Calculated properties

compound  symmetry  system  method  result
NW  P6₃mc, #186  (10-10) surface plane, 10.1 Å film  PBE  surface energy σ 1.04 J/m^2
ordered In₀.₅Ga₀.₅As₀.₅Sb₀.₅  P3m1, #156  S dopant on an As site (S_As), 1 in 9  LDA  a 4.277 Å; c 7.037 Å; average nearest-neighbor distance at the 4-coordinate dopant site 2.588 Å; relative change in volume per atom 0.413 %